DFT results

| Crystal | Space group | Case | Method | Result |
|---|---|---|---|---|
| NiRaBr6 | R-3m, #166 | - | DFT (PBEsol) | density of electronic states g(E) within roughly 0.2 eV on either side of the Fermi level 0.410 states/eV per atom; shear modulus (VRH average) 9.69 GPa; E_VRH 25.76 GPa; single-crystal elastic constant C11 33.73 GPa; single-crystal elastic constant C12 16.52 GPa; single-crystal elastic constant C13 19.31 GPa |
| CuPt3Y2 | R-3m, #166 | - | DFT-LDA | density of electronic states g(E) within roughly 0.2 eV on either side of the Fermi level 0.510 states/eV per atom |
| ScHfZnCd | P4mm | on the lattice of ScHfZnIn | rev-vdW-DF2 | density of electronic states g(E) within roughly 0.2 eV on either side of the Fermi level 0.829 states/eV per atom; mean Fermi velocity ⟨vF⟩ 3.096 10⁵ m/s |
| Cu3Ti5 | P4/mmm, #123 | - | HSE06 hybrid DFT | density of electronic states g(E) within roughly 0.2 eV on either side of the Fermi level 0.509 states/eV per atom |